DFT results

Compound & Symmetry & Theory & Result \\
\hline
BH$_{6}$N$_{2}$Na & #14 & HSE06 & high-frequency dielectric constant 2.38; real part of the refractive index 1.54; birefringence δ 0.032; sub-bandgap reflectance 0.046; electronic polarizability α$_{e}$ 6.72 Å³ per formula unit \\
PdSiTe$_{3}$ & #12 & HSE06 & high-frequency dielectric constant 10.2; real part of the refractive index 3.20; birefringence δ 0.867; sub-bandgap reflectance 0.274; electronic polarizability α$_{e}$ 26.8 Å³ per formula unit \\
CdSe$_{2}$Zn & #8 & HSE06 & high-frequency dielectric constant 6.10; real part of the refractive index 2.47; birefringence δ 0.017; sub-bandgap reflectance 0.179; electronic polarizability α$_{e}$ 15.2 Å³ per formula unit \\
AgCNO & #11 & r2SCAN and r2SCAN+rVV10 & high-frequency dielectric constant 3.47; lattice contribution to the permittivity ε$_{latt}$ 3.54; real part of the refractive index 1.86; birefringence δ 0.345; sub-bandgap reflectance 0.091; electronic polarizability α$_{e}$ 6.03 Å³ per formula unit \\
O$_{4}$TiW & #65 & HSE06 & high-frequency dielectric constant 9.52; real part of the refractive index 3.09; birefringence δ 0.853; sub-bandgap reflectance 0.261; electronic polarizability α$_{e}$ 11.7 Å³ per formula unit \\
K$_{2}$InCl$_{5}$·H$_{2}$O & #62 & HSE06 & high-frequency dielectric constant 2.55; real part of the refractive index 1.60; birefringence δ 0.042; sub-bandgap reflectance 0.053; electronic polarizability α$_{e}$ 20.5 Å³ per formula unit \\
BaGdAuSe3 & Cmcm & r2SCAN+rVV10 and PBEsol & high-frequency dielectric constant 8.75; real part of the refractive index 2.96; birefringence δ 0.240; sub-bandgap reflectance 0.245; electronic polarizability α$_{e}$ 27.5 Å³ per formula unit; highest longitudinal-optic (LO) polar mode frequency 186 cm⁻¹ \\
La4Si2O7S3 & I41/amd & r²SCAN & high-frequency dielectric constant 4.76; lattice contribution to the permittivity ε$_{latt}$ 13.3; real part of the refractive index 2.18; birefringence δ 0.019; sub-bandgap reflectance 0.138; electronic polarizability α$_{e}$ 35.4 Å³ per formula unit \\